Calculations on In4PSb3 [P3m1] (+1.6% biaxial strain in the (0001) plane, other dimensions held) with PET-OMAD-S (machine-learned potential) yield a total energy per atom referenced to zero strain of 5.193 meV atom⁻¹ and a mean biaxial stress (tension positive) of 1.553 GPa.
Calculations on a sheet of Bi2ScSbSe2Te4 (+1.5% biaxial strain in its plane) with MACE-MPA-0 (machine-learned potential) yield a total energy per atom referenced to zero strain of 2.944 meV atom⁻¹ and a mean in-plane 2D stress (positive = tensile) of 0.968 N/m.